{"formula": "PbCaRu2O6", "sg": "#121", "xc": "optB88-vdW", "formation energy from the elements [eV per atom]": -1.71}
{"formula": "Ti3CuAl2", "sg": "#10", "case": "under +4.5% shear between [001] and [010]", "xc": "LDA", "density of states N(E) averaged over approximately EF ± 0.4 eV [states/eV per atom]": 0.928, "total energy per atom referenced to zero strain [meV per atom]": 6.204, "shear stress σs [GPa]": 3.016}